Calculated properties

Q: What does PBEsol+SOC give for the hexagonal LaCo2(11-20) surface (P6/mmm) (5.8 Å thin film)?
A: The surface energy is 1.71 J/m2.

Q: What does rev-vdW-DF2 give for the (001) surface of TaPt (Pmma) (19.9 Å film) (remark: doubtful: it includes the strain energy of another functional's geometry)?
A: The surface energy is 2.74 J/m2.

Q: What does PET-OMat-S (machine-learned potential) give for the pyrite-type magnesium ditelluride(110) surface (Pa-3) (12.4 Å thin film)?
A: The surface energy is 0.39 J/m2.

Task: estimate the r2SCAN meta-GGA result for the monoclinic AgCd2GaSe4(010) surface (Cm) (6.3 Å thin film).
Answer: surface energy 0.30 J/m2

Task: estimate the r2SCAN meta-GGA result for the orthorhombic Sr2MgBi2(100) surface (Cmc21) (9.7 Å thin film).
Answer: surface energy 0.73 J/m2

Q: What does DFT (PBEsol) give for the (11-20) surface of Cr4ZnC2P (P-6m2) (4.3 Å film)?
A: The surface energy is 2.50 J/m2.

Task: estimate the PET-OMat-S (machine-learned potential) result for the orthorhombic AuCu2Zn(110) surface (Pmmm) (17.4 Å thin film).
Answer: surface energy 0.99 J/m2

Q: What does GAM give for the rhombohedral Zn5SSe3Te(11-20) surface (R3m) (8.0 Å thin film) (remark: doubtful: it includes the strain energy of another functional's geometry)?
A: The surface energy is 0.21 J/m2.